DFT results

compound & system & functional & remark & height of the germanium atom over the uppermost atoms of the pristine surface [Å] & off-centre displacement of the germanium atom [Å] & nearest Ge–Si separation [Å] & nearest Ge–Ti separation [Å] & Bader effective charge of Ge [e] & maximal displacement magnitude among host atoms [Å] \\
\hline
Ge in place of one Si atom 3.4 Å below the Si/Ti-terminated TiSi(210) surface & axes b < c < a & rev-vdW-DF2 & - & -3.32 & 0.06 & 2.45 & 2.54 & -1.20 & 0.06 \\
Ge on one Si site 5.1 Å below the Si-terminated C49-TiSi2(021) surface & a shortest, c intermediate, b longest axis & rev-vdW-DF2 & the real surface would probably be partly covered by its own adatoms & -5.07 & 0.01 & 2.56 & 2.66 & -0.54 & 0.05 \\